Simulation summary

1. a shorted capacitor of wurtzite Al0.67Sc0.33N (0001) between Ti-ended TiN(111) electrodes, 8 cation planes thick, ordered alloy with zigzag chains of the rarer cation, rock-salt TiN strained to fit the film, abrupt single-domain model, with 1 N added for each outermost cation at its top interface, polarized toward the top interface, at the interface that the polarization points away from: r²SCAN+rVV10 (remark: not checked against measurements; the electrode is strained by up to 5.6%) areal density of contacts from the film's Sc to the electrode's Ti 14.5 per nm², shortest length of contacts from the film's Sc to the electrode's Ti 2.69 Å, mean length of contacts from the film's Sc to the electrode's Ti 3.18 Å